{"formula": "clean TiN(100)", "case": "C atom (in C4H10N; bonded to 2 H, N and C; one of 2 alike) of the adsorbed product of the step Ta(NtBu)(NEt2)3 → Ta(NtBu)(NEt2)2* + NEt2*, areal coverage of 0.86 per square nanometer", "xc": "r²SCAN ΔSCF on r²SCAN+rVV10 geometries", "remark": "its lab check passed, but had no case like this; the product may have lower forms; the hole is probably overscreened in this small cell", "BE(C 1s) relative to the Fermi edge with single-line experimental calibration [eV]": 286.38}